Simulation summary

With r2SCAN ΔSCF on r2SCAN+rVV10 geometries, we obtain for a surface Co atom (bonded to 9 Co, and to C of the adsorbate; 0.1 Å above the adsorbate-free surface's top heavy atom; one of 5 alike) beside the adsorbed product of the step Ru(dmbd)(CO)3 → Ru(dmbd)(CO)2* + CO* (dmbd = 2,3-dimethylbutadiene) on adsorbate-free Co(0001) (θ = 1.19 nm⁻²) (remark: its lab check passed, but had no case like this; the product may have lower forms; about the mean of a spin-split line) a Co 2p3/2 BE shift from the substrate signal of -0.10 eV, an initial-state contribution to the Co 2p3/2 core-level shift relative to the substrate peak of -0.13 eV and a relaxation contribution to the Co 2p3/2 chemical shift with respect to the substrate peak of 0.03 eV.